DFT results

| formula | system | method | remark | thermodynamically stable charge state for all Fermi levels in the Si$_{0.75}$Ge$_{0.25}$ gap [e] |
|---|---|---|---|---|
| O vacancy near the SiO$_{2}$/Si$_{0.75}$Ge$_{0.25}$(001) interface, Si$_{0.75}$Ge$_{0.25}$ coherently strained to Si | 2-coordinated site (all Si) in amorphous SiO$_{2}$, 5.6 Å away from interface 1 | HSE06 | one site in one model; shallow levels aren't counted | 0.00 |